DFT results

* Ga7Sn6 in R-3m: r²SCAN energy width ΔE of the hyperbolic window 0.00 eV, mean interband ε″ (800–2500 nm) 114
* PtCa₄Ge₃ in Pmm2: r²SCAN plasma energy 3.00 eV, RMS Fermi velocity 3.89 ×10⁵ m/s, ρλ 24.5 ×10⁻¹⁶ Ω m², min. plasma freq. 1.50 eV, maximum plasma frequency 4.36 eV, figure of merit ρλ along the optimal transport axis 12.7 ×10⁻¹⁶ Ω m²